Calculated properties

| Crystal | Symmetry | Theory | Absorption of a small sphere in water (400 to 700 nm) [μm²/μm³] | Absorption of a small sphere in water (700 to 1350 nm) [μm²/μm³] |
|---|---|---|---|---|
| Ag5Ga3 | Immm | r2SCAN | 12 | 2.7 |